DFT results

RPBE ΔSCF on r²SCAN+rVV10 geometries predicts that a surface Mo atom (bonded to 10 Mo, and to O of the adsorbate; 0.1 Å above the adsorbate-free surface's top heavy atom; one of 2 alike) beside the adsorbed product of the step OMe* → H2C=O* + H* (earlier: OMe is adsorbed alone) on bare Mo(110) (coverage 0.89 per nm²) (remark: the product may have lower forms) has a binding energy of the Mo 3d5/2 photoemission line (zero at the Fermi level, calibrated using one measured line) of 227.82 eV and a Mo 3d5/2 chemical shift referenced to the substrate's own Mo 3d5/2 line of -0.07 eV.